r2SCAN meta-GGA predicts that Zn impurity in hafnium diboride (HfB2) (P6/mmm) (rich limits set by the pure elements or spontaneous vacancies, ignoring other compounds) (remark: this method missed its lab check; may not be converged with the cell's size; this route is in doubt) has an activation energy for Hf-vacancy-mediated diffusion at equilibrium under Hf-rich conditions, referenced to the most stable site of 12.91 eV and an equilibrium activation energy for diffusion by the Hf vacancy mechanism, relative to its most stable site (B-rich limit) of 6.51 eV.